compound & space group & functional & result \\
\hline
B2S2O9 & C2, #5 & r²SCAN + SOC & r2SCAN E_g w/ SOC 7.76 eV \\
LaCr3Ti4O12 & Im-3, #204 & r²SCAN+U & EFG V_zz (La) 0.00 ×10²¹ V/m²; EFG V_zz (Cr) 1.66 ×10²¹ V/m²; Cr-site field-gradient asymmetry parameter 0.81; abs(C_Q) for Cr 6.04 MHz; highest-frequency Cr NQR line 3.33 MHz; EFG V_zz (Ti) -2.71 ×10²¹ V/m² \\
Pm2O3 & C2/m & r²SCAN shifted to the HSE06 gap & long-wavelength refractive index 2.01; high-frequency dielectric constant 4.02; refractive index n (λ = 589 nm) 2.04; long-wavelength Δn 0.044; birefringence value (Δn) at λ = 589 nm 0.047; V-number 40 \\
Rb3UPu2Te6 & C2/m, #12 & r²SCAN+rVV10 & net spin moment 1.1 Bohr magnetons per atom \\